Task: estimate the r2SCAN ΔSCF result for a Ga atom (neighbours O at 1.82, 1.84, 1.87 and 1.94 Å; nearest metal Zn at 3.15 Å) in amorphous InGaZnO4 (cooled at 270 K/ps) (defect-free, quenched sample 7) (remark: not checked against measurements; a learned potential made the glass).
Answer: core-level Ga 2p binding-energy shift (relative to its element's mean in the defect-free film) 0.05 eV

Task: estimate the r2SCAN ΔSCF result for a Ga atom (neighbours O at 1.89, 1.96, 2.04 and 2.07 Å; H at 1.52 Å; nearest metal Ga at 2.86 Å; 1.52 Å from the defect) at interstitial H (charge -1; as H on metal; nearest metals Ga at 1.5 Å, Ga at 2.9 Å, Ga at 2.9 Å, Ga at 3.0 Å and Ga at 3.3 Å) in a-Ga2O3 (remark: not checked against measurements; a learned potential made the glass; usually not the lowest form at this charge; without the cell's charged background, about 0.2 eV higher per unit of positive charge).
Answer: core-level Ga 2p binding-energy shift (relative to its element's mean in the defect-free film) -0.83 eV